First-principles data

formula, system, functional, remark, result
bare Si(111)-(2×2) surface with adatoms, "reaction GeH4(g) → GeH3* + H* (dissociative adsorption; GeH3 goes to the Si adatom and H to the Si rest atom) at an adatom and the nearest rest atom (bare Si and bare Si), cell cross-section 1.54 nm² parallel to the surface", RPBE//r²SCAN+rVV10, not checked against measurements, E_ads before reaction (negative = bound) 0.14 eV; energy change on going from the separated reactants to the product -1.53 eV
"hydroxylated α-cristobalite SiO2(101) (4.9 OH/nm², single silanols)", "etch step (*O)3TiF + H2O(g) → (*O)2TiF(OH)···*OH (H2O adding across the Ti-O back bond; Ti in place of the reacting Si atom), computational cell spanning 1.63 nm² in the surface plane", rev-vdW-DF2//r²SCAN+rVV10, not checked against measurements, "adsorption energy E_ads before reaction (negative = exothermic) -0.59 eV; E_rxn (product minus isolated reactants) -0.06 eV; ΔE_rxn (separated reactants → product, best site found) -0.40 eV"
otherwise H-terminated Si(110), "reaction B2H6(g) → BH3* + BH3(g) (dissociative adsorption) at two bonded surface atoms (bare Ge and bare Ge), cell cross-section 1.25 nm² parallel to the surface", HSE06-D3(BJ)//r²SCAN+rVV10, not checked against measurements, "E_ads before reaction (negative = bound) -0.38 eV; reaction energy from separated reactants to separated products 1.08 eV; reaction energy ΔE, separated reactants → separated products, at the most favorable site found 0.88 eV"